DFT results

α-gallium nitride, vacancy–Fe complex (V(N)–Fe(Ga)), charge +3, spin 5/2, about C3v symmetry, nucleus: Ga with 4 N at 1.94 to 1.96 Å, 4.11 Å from the atom with the most spin, mean of 3 alike by DD-PBE0 on HSE06 geometries (remark: the isotropic part lacks core polarization) => isotropic hyperfine parameter a(⁶⁹Ga) -0.52 MHz, anisotropic part (A∥ − a_iso)/2 of the ⁶⁹Ga hyperfine interaction 0.26 MHz
Pt_W substitutional defect in amorphous WN, unweighted average over sites by PBEsol on r²SCAN geometries (remark: not checked against measurements; a learned potential made the glass; some hops end in hardly any well; some hops differ from the host atom's; some hops don't start from their lowest state; sites were chosen for an easy hop of the host's atom) => vacancy-assisted diffusion activation energy measured from the W self-diffusion value (difference of migration barriers, less the binding to the vacancy) -0.39 eV
Si-H bond oxidation by HO2⁻ in water (Si cluster model Si(SiH3)3-H), 3 extra explicit H2O, [etchant] = 1 M, multistep oxidation pathway by r²SCAN-D4/SMD//B3LYP-D4 (remark: this method missed its lab check) => G(reactant complex) − G(separated reactants) at 25 °C 21.3 kJ/mol, relative Gibbs energy of TS1 (Si-O formation, 25 °C, separated reactants taken as zero) 35.2 kJ/mol, Gibbs free energy of the intermediate (adduct) relative to the separated reactants at 25 °C 24.1 kJ/mol, Gibbs free energy of TS2 (H–O formation, Si–H and O–O cleavage, H transfer) relative to the separated reactants at 25 °C 45.5 kJ/mol, ΔG(separated reactants → product complex) at 25 °C -405.9 kJ/mol
bixbyite indium(III) oxide (Ia-3, cubic), Fe at an interstitial site, at the global minimum of its migration energy profile by DFT (PBEsol) (remark: a rival form or path lies close; the supercell may bias an open shell's anisotropy; not checked against measurements) => lowest principal value of the defect elastic dipole, q = +2, Fermi energy at the valence-band maximum (expansion positive) 9.8 eV, second-largest principal value of the elastic dipole tensor P_ij at q = +2 with the Fermi level at the valence band edge (positive sign for expansion) 9.8 eV, highest elastic dipole principal value for the defect with charge +2, Fermi level at the top of the valence band (expansion positive) 16.4 eV
gaseous SiMe2(NMe2)⁺, singlet, cation of: (dimethylamido)dimethylsilicon by ωB97X-D3(BJ) => r(Si-C) (center to ligand) 1.832 Å, Si–N distance 1.650 Å, angle subtended at Si by two C atoms 123 degrees, C-Si-N bond angle 119 degrees
H3PO4-facilitated splitting of the Si–N linkage of Si(NH2)F2-N(SiH3)2 (a molecular model of silicon nitride) by water in aqueous media, 3 additional explicit H₂O, etchant at 1 mol L⁻¹, associative reaction path by PBE0-D3(BJ)/SMD//B3LYP-D4 (remark: this method missed its lab check; in ωB97M-V/SMD it lies below a neighboring minimum, so is no barrier from that side) => relative Gibbs energy of TS1 (Si-O formation, 25 °C, separated reactants taken as zero) 34.7 kJ/mol, Gibbs free energy of the second transition state (H transfer) relative to the separated reactants at 25 °C 4.6 kJ/mol
amorphous InGaZnO4, H atom (of a hydroxyl; nearest O at 1.007 and 1.57 Å; its O has Zn at 1.99 Å (which has 4 O), Zn at 2.04 Å (6 O), In at 2.15 Å (6 O)) at interstitial H (charge +1; as a hydroxyl; nearest metals Zn at 2.3 Å, Zn at 2.3 Å, Zn at 2.6 Å, Zn at 2.6 Å and In at 2.8 Å) by LAK on r²SCAN geometries (remark: such values missed their lab check, which had only other elements; a learned potential made the glass) => ²H C_Q 0.173 MHz, EFG asymmetry parameter η 0.03
gaseous SiF⁻, triplet, anion of: fluorosilylidyne radical by ωB97M-V//ωB97X-D3(BJ) (remark: the singlet is spin-contaminated, so the true gap is probably about twice this) => singlet energy relative to the triplet (without ZPE) 0.25 eV
ZrO2:La (Pca2₁, 6.25% cation-site substitution, 1.56% of O sites vacant for charge balance), ε_biax = -2%, (111) film, one Zr30La2O63 SQS, monodomain, axes: 1 long, 3 along P (P = 0 in fluorite) by DFT (PBEsol) (remark: not checked against measurements) => elastic stiffness constant C44 74 GPa, elastic stiffness constant C55 70 GPa, elastic stiffness constant C66 101 GPa
methyl-terminated OSG (SiCOH) with Me/Si ≈ 0.67 (Si27C18O45H54 cell), reaction Si-CH3 + H2O → Si-OH + CH4 of one molecule with one Si-CH3 bond, site selected for a low-lying product state, Si–C distance 1.84 Å, first shell of 3 O and 1 C for the attacked Si, 3 H and 1 Si for the leaving C, Si–C–neighbor angles 107°, 112°, 113° by transition-state theory on r²SCAN+rVV10 (remark: not checked against measurements; the glass is a bond-switching model; may be several orders of magnitude too high; no tunnelling or back reaction) => base-10 logarithm of the unimolecular rate constant in s⁻¹ for reaction of the pre-reactive complex at 25 °C -22.1, log10 per-bond rate (s⁻¹, equilibrated with 1 bar of gas, 25 °C) -26.2
(2×2) phase of fcc-site O on Ir(111) at 1/4 ML coverage, surface O atom (bonded to Ir, and to C and Al of the adsorbate; 0.9 Å above the adsorbate-free surface's top heavy atom) beside reacted AlEt3 (split into C4H10Al (on Ir and O) and C2H5 (on O)), adsorbed at a surface density of 0.98 × 10¹⁴ per cm² by RPBE ΔSCF on r²SCAN+rVV10 geometries (remark: its lab check passed, but had no case like this; other products may be lower) => O 1s XPS peak position on a Fermi-referenced binding-energy scale calibrated with one measured line 531.08 eV
hydroxylated monoclinic ZrO2(-111), with 4.5 bridging OH per nm², O atom (in C6H17N2OZr; bonded to H and Zr, and to Zr of the surface) of the adsorbed product of the step O-Zr(NEtMe)3* + H2O → O-Zr(NEtMe)2(OH)* + HNEtMe (earlier: Zr(NEtMe)4 binds at O-H and loses NEtMe as HNEtMe), coverage 0.75 per nm² by r²SCAN ΔSCF on r²SCAN+rVV10 geometries (remark: not checked against measurements; the product may have lower forms) => O 1s chemical shift referenced to the oxygen atom bonded to 2 H in the free H2O molecule -3.37 eV, O 1s BE shift, initial-state part (reference: O bonded to 2 H in gas-phase H2O) -0.02 eV, final-state component ΔE_final of the O 1s shift from O bonded to 2 H in H2O gas -3.35 eV
amorphous HfO2 with 6.7 OH per nm², tetrakis(dimethylamido)hafnium adsorbed on a full inhibitor layer of methoxytrimethylsilane (bound by SiMe3(OMe) + H* → SiC3H9* + CH4O; 2.5 per nm²), 1.19 nm² cell by transition-state theory on ωB97M-V//r²SCAN+rVV10 (remark: not checked against measurements; one patch of a glass that a learned potential made; with estimated vibrations) => Arrhenius activation energy of molecular desorption at 250 °C 0.94 eV, log10 of the rate coefficient for molecular desorption in s⁻¹ at 150 °C 7.9, log10 of the rate coefficient for molecular desorption in s⁻¹ at 250 °C 10.1, log10 of the rate coefficient for molecular desorption in s⁻¹ at 350 °C 11.5
vapor-phase conversion of Mo(CO)5 into MoH(OH)(CO)5 via H2O oxidative addition by r²SCAN-D4//ωB97X-D3(BJ) (remark: the same calculation in ωB97M-V missed its lab check on transition metals' reaction enthalpies) => heat of reaction ΔH at 298 K 28.1 kJ/mol
reaction SnOI(g) → SnI(g) + O(g) by PBE0-D3(BJ)//ωB97X-D3(BJ) (remark: not checked against measurements) => bond strength (BDE, 0 K) 3.32 eV
gas-phase dissociative ionization e⁻ + InMe(O2CH) → In(O2CH) + CH3⁺ + 2 e⁻ by ωB97M-V//ωB97X-D3(BJ) (remark: not checked against measurements) => thermochemical onset at 0 K 10.48 eV
unsupported 6-cation-layer slab model of the (11-20) surface of α-Al2O3 (corundum, R-3c), Miller indices referred to a 4.8 × 4.8 × 13.0 Å cell, 2 H2O adsorbed per 36 Å² surface cell on each side by r²SCAN+rVV10 (remark: not checked against measurements; sensitive to the arrangement of H; the k-mesh can miss a band edge) => ionisation energy I (mean of top and bottom faces) 6.31 eV, electron affinity E_vac − E_C (avg. of both sides) 0.94 eV, calculated bandgap energy (counting any surface states) 5.37 eV
SiCH3 adsorbed on Si-terminated CoSi2(111) by RPBE//rev-vdW-DF2 (remark: the same calculation in rev-vdW-DF2 missed its lab check) => ΔE_f (vs. CH4(g), SiH4(g), H2(g)) -0.23 eV
bare, unpassivated (101) surface of the anatase polymorph of TiO2, F atom (in F5Mo; bonded to Mo; F-Mo 1.85 Å) of reacted MoF6 (split into F5Mo (on O and Ti) and F (on Ti)), adsorbed at a surface density of 0.86 × 10¹⁴ per cm² by r²SCAN ΔSCF on r²SCAN+rVV10 geometries (remark: its lab check passed, but had no case like this; other products may be lower) => F 1s core-electron binding energy (CEBE) from the adsorbate-free substrate's vacuum level on a scale anchored to one measured line 690.33 eV
alpha-quartz silica, Ga atom occupying a Si lattice site, charge 0, spin 1/2, about C1 symmetry, nucleus: O with 1 Si at 1.69 Å and 1 Ga at 2.00 Å, with the most spin by r²SCAN on HSE06 geometries (remark: HSE06, which gave the structure, may spread the hole too far; in a test radical the isotropic part was over 25% off the all-electron value) => ¹⁷O hyperfine coupling (A_xx + A_yy + A_zz)/3 -86.0 MHz, uniaxial hyperfine constant b of the oxygen-17 nucleus (A∥ = a + 2b) -110 MHz
polar orthorhombic (Pca21) HfO2 with Al on 6.25% of the cation sites and Nb on 6.25% of the cation sites, ε_biax = 0%, (001) film, one Hf28Al2Nb2O64 SQS, monodomain, axes: 1 long, 3 along P (P = 0 in fluorite) by r²SCAN+rVV10 (remark: not checked against measurements) => piezoelectric stress coefficient e33 -1.52 C/m2, piezoelectric stress coefficient e31 -2.37 C/m2, piezoelectric stress coefficient e32 -1.71 C/m2, piezoelectric stress coefficient e15 -0.41 C/m2, piezoelectric stress coefficient e24 0.65 C/m2
Au atom inserted into amorphous W4N, optimized from starting points in the largest free-volume pockets, avg. over sites by r2SCAN meta-GGA (remark: a learned potential made the glass) => net atomic charge of Au at its resting site from Bader analysis -1.00 e, Bader volume of Au at its equilibrium site 18.8 Å³, magnetic moment of Au at rest 0.0 Bohr magnetons, distance from Au to its nearest neighbor at rest 2.56 Å
non-crystalline In–Ga–Zn oxide with [In]:[Ga]:[Zn] = 4:1:1, metal with a share of the trapped electrons at an O vacancy holding one H (charge -1; with two electrons trapped on metals) by LAK ΔSCF on r²SCAN geometries (remark: not checked against measurements; a learned potential made the glass; some sites may ionize in a larger cell; some sites aren't minima in HSE06; some sites include a lasting rearrangement of the glass; most sites are probably less stable than at charge +1) => site-to-site variation (1σ) in the Ga 2p core-level shift across the 4 sites where the atom in question is Ga 0.26 eV
interstitial H in amorphous In-Zn oxide (In:Zn = 1:3), charge -1, with H bonded to Zn at 1.59 Å, Zn at 1.72 Å, and 2.42 Å from the nearest O by r2SCAN meta-GGA (remark: a learned potential made the glass; this method's wavenumbers just missed their lab check) => highest harmonic vibrational frequency of H 1669 cm^-1, net Bader charge of H -0.38 e
Ta(NMe2)5 adsorbed on Mo(110), with half a layer of O in threefold hollows (2×1), coverage 0.89 per nm², intact by r²SCAN+rVV10 (remark: at best metastable, as a reacted form is lower in r2SCAN+rVV10) => net QTAIM charge of the adsorbate 0.15 e, change in work function on adsorption (ΔΦ) -1.36 eV
the gas-phase dissociative ionization e⁻ + GeCl2(NH2)2 → GeCl2(NH2)⁺ + NH2 + 2 e⁻ by ωB97M-V//ωB97X-D3(BJ) (remark: not checked against measurements) => thermochemical onset at 0 K 11.28 eV
shorted thin-film capacitor of wurtzite-structured Al0.75Sc0.25N(0001) with Si-terminated NiSi2(111) as top and bottom electrodes, 8 cation planes thick, ordered alloy with zigzag chains of the rarer cation, fluorite-type NiSi2 strained to fit the film, abrupt single-domain model, planes counted from the interface that the polarization points away from by r²SCAN+rVV10 (remark: not checked against measurements) => cation ⟨q_Bader⟩ in cation layer 7 2.26 e, cation ⟨q_Bader⟩ in cation layer 8 2.19 e
gas-phase dissociative ionization e⁻ + Zr(MeCp)(OMe) → Zr(MeCp)⁺ + OCH3 + 2 e⁻ by PBE0-D3(BJ)//ωB97X-D3(BJ) (remark: not checked against measurements) => thermochemical onset at 0 K 10.30 eV
gas-phase dissociation ZrCl3(Me-amd) → ZrCl2(Me-amd) + Cl, Me-amd: N,N'-dimethylacetamidinato by B2GP-PLYP-D3(BJ)//ωB97X-D3(BJ) (remark: not checked against measurements) => bond strength (BDE, 0 K) 4.83 eV
gaseous SiCp⁻, singlet, rearranged, anion of: (cyclopentadienyl)silicon by B2GP-PLYP-D3(BJ)//ωB97X-D3(BJ) (remark: a ground state's spin is unsure) => ΔE_elec(triplet − singlet) 0.05 eV
gas-phase reaction CH3CH(CH3)NCHCHNC(CH2)CH3 → CH3C(CH2)NCHCHNC(CH3)CH3 + H by a collision-limit estimate on CCSD(T)//PBE0-D3(BJ) with Lindemann falloff (remark: not checked against measurements) => log10 of the upper limit to the rate constant in s⁻¹ at 300 °C in 100 Pa of N2 -13.4
AlAs grown pseudomorphically on GaAs(001), at interface 2 by HISS (remark: not checked against measurements) => conduction band offset (CBM of AlAs less that of GaAs) 0.09 eV